Compound, Symmetry, Case, Functional, Remark, me* [m_e]
ZrRb2ClBr5, I4mm, -, vdW-DF, doubtful, 1.97
BiBa5AsO2, Cm, using the Ba5BiSbO2 cell parameters, r2SCAN meta-GGA, -, 0.98